Q: What does PET-OMAD-S (machine-learned potential) give for V(W)^0 (site 3 of 3) in Ru12MoW3 (#25) (32-atom host supercell, chemical potentials taken from the elemental phases)?
A: The defect formation energy is 4.03 eV.

Q: What does r²SCAN give for Li(Zn) in a sheet of zinc molybdate (1 in every 6 substituted)?
A: The theoretical max. energy gap near EF is 3.257 eV and the theoretical electronic gap between occupied and empty levels is 0.000 eV.

Task: estimate the PBEsol result for V(Ba)^0 (13-fold site) in GaBa4O (#31) (24-atom host supercell, chemical potentials taken from the elemental phases) (remark: doubtful: a label or description may not fit the structure that was computed).
Answer: defect formation energy 0.60 eV

Task: estimate the r²SCAN result for PtAg8 (I4/mmm).
Answer: lattice parameter a 8.625 Å, c 4.107 Å, density 11.50 g/cc, mean nearest-neighbor separation 2.854 Å and minimum nearest-neighbour distance 2.847 Å

Task: estimate the r²SCAN result for a (100)-oriented RhNbBaAs2 surface (#119) (6.1 Å thick film).
Answer: γ_surf 1.30 J/m^2

Task: estimate the MACE-MPA-0 (machine-learned potential) result for InZn3Co8Mn4 (#221).
Answer: cell volume per atom 12.3 Å³ per atom

Task: estimate the vdW-DF-cx result for C(i)^0 in GaIn2Mg6 (#189) (27-atom host supercell, chemical potentials taken from the elemental phases) (remark: doubtful: it includes the strain energy of another functional's geometry).
Answer: defect formation energy 2.14 eV

Q: What does PBEsol give for V6WO12 (R-3)?
A: The theoretical band gap is 0.00 eV.

Q: What does PBEsol give for a (100)-oriented NiRu4Si5 surface (#12) (5.9 Å thick film)?
A: The work function is 4.76 eV.

Task: estimate the PBEsol result for Au6GeBi2 (P-3m1).
Answer: cell volume per atom 20.2 Å³ per atom

Q: What does r²SCAN give for the (110) surface of Li2BrI (I-42d) (10.7 Å film)?
A: The ionization energy is 6.92 eV.

Task: estimate the rMS-RPBEl result for V(In)^0 in InPt4Ba (#216) (24-atom host supercell, chemical potentials taken from the elemental phases) (remark: doubtful: it includes the strain energy of another functional's geometry).
Answer: defect formation energy 0.77 eV